Formula	Case	Functional	Remark	Result
a free-standing (001) film of 6 cation layers cut from polar orthorhombic (Pca21) Hf0.5Zr0.5O2	polar axis c, Hf and Zr in alternate planes, with 1 × (F⁻ added on the positive face and H⁺ added on the negative face) per 26 Å² cell	r2SCAN+rVV10	not checked against measurements	average bond length of 2-fold coordinated O at the negative polar surface 2.01 angstrom; mean Bader charge on O atoms coordinated to 2 cations on the negatively poled surface -1.24 e; average bond length of 3-fold coordinated O at the negative polar surface 2.17 angstrom; mean Bader charge on O atoms coordinated to 3 cations on the negatively poled surface -1.35 e; avg. OH–cation bond length (CN 2, negative polar face) 2.18 angstrom; Bader charge averaged over OH species bonded to 2 cations at the surface with negative bound charge -0.68 e
a free-standing (001) film of 12 cation layers cut from monoclinic (P21/c) HfO2	bare	r2SCAN+rVV10	not checked against measurements	avg. bond length of surface O (CN = 2) 2.03 angstrom; average Bader charge on surface O atoms bonded to 2 cations -1.27 e; avg. bond length of surface O (CN = 3) 2.04 angstrom; average Bader charge on surface O atoms bonded to 3 cations -1.27 e; avg. bond length of surface O (CN = 4) 2.23 angstrom; average Bader charge on surface O atoms bonded to 4 cations -1.37 e
a free-standing (100) film of 6 cation layers cut from polar orthorhombic (Pca21) ZrO2	polar axis c, 2×1 cell, bare	r2SCAN+rVV10	not checked against measurements	avg. bond length of surface O (CN = 2) 2.02 angstrom; average Bader charge on surface O atoms bonded to 2 cations -1.27 e; avg. bond length of surface O (CN = 3) 2.10 angstrom; average Bader charge on surface O atoms bonded to 3 cations -1.32 e; avg. bond length of surface O (CN = 4) 2.24 angstrom; average Bader charge on surface O atoms bonded to 4 cations -1.35 e
4-cation-layer rutile (P42/mnm) TiO2(110) slab in vacuum	2×1 slab, coverage of 4 H2O per 38 Å² on each face	r2SCAN+rVV10	not checked against measurements	avg. bond length of surface O (CN = 2) 1.85 angstrom; average Bader charge on surface O atoms bonded to 2 cations -1.09 e; avg. bond length of surface O (CN = 3) 1.96 angstrom; average Bader charge on surface O atoms bonded to 3 cations -1.19 e; ⟨M–OH⟩ bond length for surface OH on 1 metal center 1.96 angstrom; mean Bader charge q_B of surface OH ligands bound to 1 metal centre -0.62 e